{"compound": "hexagonal-diamond Ge", "space_group": "P6_3/mmc", "system": "(11-20) slab, 6.1 Å film with H-terminated surfaces", "method": "DFT (r2SCAN)", "surface energy referenced to the bulk and molecular H2 [J/m2]": 0.360}
{"compound": "Ge1 Si1", "space_group": "P3m1", "system": "(11-20) slab, 4.0 Å film with H-terminated surfaces", "method": "DFT-PBE", "surface energy referenced to the bulk and molecular H2 [J/m2]": 0.211}